Calculated properties

loss of CF3 from Zn(CF3)2 to give Zn(CF3) in the gas phase / ωB97M-V//ωB97X-D3(BJ) (remark: not checked against measurements) / energy required to break the bond at T = 0 K: 3.11 eV
the gas-phase dissociation TaHCl4 → TaCl4 + H / B2GP-PLYP-D3(BJ)//ωB97X-D3(BJ) (remark: not checked against measurements) / energy required to break the bond at T = 0 K: 2.45 eV
Cl atom loss from gaseous NiFCl to form NiF / B2GP-PLYP-D3(BJ)//ωB97X-D3(BJ) (remark: not checked against measurements) / energy required to break the bond at T = 0 K: 3.72 eV
loss of CF3 from SiH(CF3) to give SiH in the gas phase / CCSD(T)//ωB97X-D3(BJ) (remark: not checked against measurements) / energy required to break the bond at T = 0 K: 3.04 eV
the gas-phase dissociation Mo(O)EtCl → MoOCl + C2H5 / CCSD(T)//ωB97X-D3(BJ) (remark: not checked against measurements; some of this molecule's thresholds have a large triples correction; a ground state's spin is unsure) / energy required to break the bond at T = 0 K: 2.70 eV
O atom loss from gaseous TeOF to form TeF / CCSD(T)//ωB97X-D3(BJ) (remark: not checked against measurements) / energy required to break the bond at T = 0 K: 3.93 eV
gas-phase dissociation AlMe2(iPr) → AlMe2 + iPr / PBE0-D3(BJ)//ωB97X-D3(BJ) (remark: not checked against measurements) / energy required to break the bond at T = 0 K: 2.86 eV
the gas-phase dissociation Mg(OH) → Mg + OH / ωB97M-V//ωB97X-D3(BJ) (remark: not checked against measurements) / energy required to break the bond at T = 0 K: 2.85 eV
gas-phase dissociation Htfac → CF3C(OH)CHC(O)CH2 + H, parent molecule: trifluoroacetylacetone (enol) / PBE0-D3(BJ)//ωB97X-D3(BJ) (remark: not checked against measurements) / energy required to break the bond at T = 0 K: 3.93 eV
the gas-phase dissociation InMe(acac) → InMe + acac, acac: acetylacetonato / PBE0-D3(BJ)//ωB97X-D3(BJ) (remark: not checked against measurements) / energy required to break the bond at T = 0 K: 2.38 eV
F atom loss from gaseous TiF3(NH3) to form TiF2(NH3) / CCSD(T)//ωB97X-D3(BJ) (remark: not checked against measurements) / energy required to break the bond at T = 0 K: 6.28 eV
Cl atom loss from gaseous BCl2(NH2) to form BCl(NH2) / r2SCAN-D4//ωB97X-D3(BJ) (remark: not checked against measurements) / energy required to break the bond at T = 0 K: 5.03 eV
the gas-phase dissociation SiF2(OSiMe3) → SiF(OSiMe3) + F / r2SCAN-D4//ωB97X-D3(BJ) (remark: not checked against measurements) / energy required to break the bond at T = 0 K: 4.86 eV
I atom loss from gaseous SiCl2I2 to form SiCl2I / ωB97M-V//ωB97X-D3(BJ) (remark: not checked against measurements) / energy required to break the bond at T = 0 K: 2.97 eV
the gas-phase dissociation HfF(OH)2 → HfF(OH) + OH / CCSD(T)//ωB97X-D3(BJ) (remark: not checked against measurements) / energy required to break the bond at T = 0 K: 5.36 eV
gas-phase dissociation ZnMe(SiH3) → ZnMe + SiH3 / B2GP-PLYP-D3(BJ)//ωB97X-D3(BJ) (remark: not checked against measurements) / energy required to break the bond at T = 0 K: 2.92 eV